Computed values

Pm-3m ScAl3(110) on P21/m ZrS3(001) was studied in r2SCAN+rVV10 with HSE06 band edges (remark: this method failed a lab check: a barrier's change between two metals on one substrate), where its n-type Schottky barrier height equals 0.113 eV and its p-type Schottky barrier height equals 1.85 eV. Within r2SCAN+rVV10, trigonal InSiTe3(0001) grown on tetragonal ZrO2(101) is found to have a work per unit area to separate the interface into two free surfaces of 0.317 J m⁻², a minimum atom–atom distance between film and substrate of 3.26 Å and an interfacial dipole shift of -0.0576 eV. amorphous SiO2/HfO2 with a mixed-oxide dipole layer (75% Sc, 25% Ba) was studied in DFT (r2SCAN) (remark: a learned potential made the glass), where its Vth change equals -0.555 V, its increase in total thickness (Δd) equals 2.38 Å and its excess energy per cation over the crystalline oxide equals -0.338 eV. the β-SiB3(010)/cubic Xe(110) heterojunction was studied in r2SCAN+rVV10 with HSE06 band edges, where its valence band offset (film relative to the substrate) equals 1.28 eV and its conduction band offset (film relative to the substrate) equals -3.50 eV. Within DFT (r2SCAN), Mg2Ir5SiB2 (P4/mbm) (partner: Cu(111), face: (0 0 1)) is found to have a W_adh with Cu(111) (DFT, r²SCAN) of 3.64 J m⁻² and a ratio of work of adhesion to work of cohesion for the interface with Cu(111) (DFT-r2SCAN) of 1.16. P-421c Pd4Se(100) on P-4m2 InGaP2(100) [zincblende (110)] was studied in r2SCAN+rVV10 with HSE06 band edges (remark: this method failed a lab check: a barrier's change between two metals on one substrate), where its n-type Schottky barrier height equals 0.931 eV and its p-type Schottky barrier height equals 0.850 eV. a bcc Cs(100) contact to tetragonal BaTiO3(100) was studied in r2SCAN+rVV10 with HSE06 band edges (remark: this method failed a lab check: a barrier's change between two metals on one substrate), where its n-type Schottky barrier height equals 0.0465 eV and its p-type Schottky barrier height equals 3.24 eV. Within r2SCAN+rVV10, Al3Sc(111)/Ta2C(01−12) is found to have a reversible work per unit area to separate the interface into two free surfaces of 2.90 J m⁻², an interfacial work of adhesion (bounded above by 2γ of the metal) of 2.90 J m⁻², a θ_c of 21.2 deg and a film–substrate separation of 1.95 Å. fcc Cu(110) grown on orthorhombic ScAlO3(100) was studied in r2SCAN+rVV10, where its minimum atom–atom distance between film and substrate equals 2.07 Å and its interfacial dipole shift equals 0.823 eV. Within r2SCAN+rVV10, fcc Pt(111) grown on cubic NiMnSb(111) is found to have a work per unit area to separate the interface into two free surfaces of 3.81 J m⁻², a minimum atom–atom distance between film and substrate of 2.41 Å and a Φ(film) − Φ(substrate) of 2.03 eV. orthorhombic NiGe(001) grown on C15 YRh2(100) was studied in r2SCAN+rVV10, where its work per unit area to separate the interface into two free surfaces equals 3.58 J m⁻², its minimum atom–atom distance between film and substrate equals 2.43 Å and its Φ(film) − Φ(substrate) equals 0.737 eV. Fm-3m Al(110) on Fm-3m Fe3Si(110) was studied in r2SCAN+rVV10, where its work per unit area to separate the interface into two free surfaces equals 3.15 J m⁻², its minimum atom–atom distance between film and substrate equals 2.44 Å and its Φ(film) − Φ(substrate) equals -0.643 eV.